DFT results

* bare Ru(0001), tricarbonyl(trimethylenemethane)ruthenium adsorbed on a full inhibitor layer of (dimethylamino)dimethyl(octyl)silane (bound by SiMe2(nOct)(NMe2) → SiC12H28N* + ½ H2; 1.9 per nm²), 1.57 nm² cell: optB88-vdW//r2SCAN+rVV10 (remark: not checked against measurements; it binds more strongly between the inhibitors) molecular adsorption energy (negative if bound) -1.17 eV
* α-cristobalite SiO2(101) with 4.9 Cl per nm², reaction MoOCl4 → MoOCl3* + Cl* (opening one of the surface's Si-O bonds), 1.63 nm² cell: HSE06-D3(BJ)//r2SCAN+rVV10 (remark: r2SCAN+rVV10 missed its lab check on barriers; a lower path may exist) ETS − EIS, with the adsorbed state as initial state (IS) 3.54 eV, transition-state energy relative to the separated reactants 2.95 eV
* bare Mo(110) surface, reaction Si(OH)(OtBu)3 → Si(OtBu)3* + OH* (Si(OH)(OtBu)3 = tris(tert-butoxy)(hydroxy)silane) at a full inhibitor layer of aniline (bound by aniline → C6H6N* + ½ H2; 2.6 per nm²), surface cell area 1.54 nm²: rev-vdW-DF2//r2SCAN+rVV10 (remark: not checked against measurements; a product has no bond to the surface, and might desorb; other bonds change too; the inhibitors move aside, over an unknown barrier) energy change of reaction from isolated reactants to adsorbed products 0.70 eV
* TiN(111), with a full layer of F in the places of the next N, reaction F* + Hf(NMe2)4 → NMe2* + HfF(NMe2)3 (Hf(NMe2)4 = tetrakis(dimethylamido)hafnium), 0.93 nm² cell, gas at 10 Pa: transition-state theory on rev-vdW-DF2//r2SCAN+rVV10 (remark: this method missed its lab check on sticking probabilities; crowded by its periodic images; the product isn't quite the equation's; the saddle may be that of another motion) log10 of the back-reaction rate constant in s⁻¹ at 250 °C 10.5
* TiC (100), bare, reaction [C4H9S]* + Hf(NMe2)4 → NMe2* + [C4H9S]Hf(NMe2)3 (Hf(NMe2)4 = tetrakis(dimethylamido)hafnium) at a full inhibitor layer of butanethiol (bound by BuSH → C4H9S* + H*; 2.5 per nm²), less one molecule per cell,, supercell area 1.21 nm², p_gas = 10 Pa: transition-state theory on rev-vdW-DF2//r2SCAN+rVV10 (remark: not checked against measurements; the separated products may be too high; with estimated vibrations) Ea for desorption of the gaseous product (Arrhenius, 250 °C) 1.58 eV, log10[k_des(product) (s⁻¹)] at 250 °C 6.7
* bare Cu(111) surface, reaction MoO2(acac)2 → C10H13MoO6* + H* (by C-H scission; MoO2(acac)2 = bis(acetylacetonato)dioxomolybdenum), surface cell area 1.48 nm²: rev-vdW-DF2//r2SCAN+rVV10 (remark: not checked against measurements) energy change of reaction from isolated reactants to adsorbed products -1.12 eV
* bare Co(0001) surface, reaction CoCp2 → Co(C5H5)* + C5H5* (CoCp2 = bis(cyclopentadienyl)cobalt) at a full inhibitor layer of acetic acid (bound by AcOH → C2H3O2* + ½ H2; 6.8 per nm²), surface cell area 1.47 nm²: optB88-vdW//r2SCAN+rVV10 (remark: not checked against measurements; a structure isn't fully relaxed; a surface atom is drawn up, over an unknown barrier; from a constrained structure, not a true saddle; its electronic state is in doubt) ETS − EIS, with the adsorbed state as initial state (IS) 4.09 eV
* amorphous MoO3 with 4.1 OH per nm² (a model of molybdenum's native oxide), carrying the product of O-H* + Ru(C6H6)(chd) → O-Ru(C6H6)(chd·H)*, reaction Ru(C6H6)(chd·H)* + H2 → RuH(C6H6)* + chd·H2, supercell area 1.46 nm², p_gas = 10 Pa: transition-state theory on r2SCAN+rVV10 (remark: not checked against measurements; a lower path may exist; one patch of a glass that a learned potential made; the precursor's own reaction is doubtful; with estimated vibrations) log10 of the net rate per site in s⁻¹ at 150 °C, ignoring competing reactions -15.8, log10 of the net rate per site in s⁻¹ at 250 °C, ignoring competing reactions -11.9, log10 of the net rate per site in s⁻¹ at 350 °C, ignoring competing reactions -9.4, log10 of the net rate per site in s⁻¹ at 450 °C, ignoring competing reactions -7.7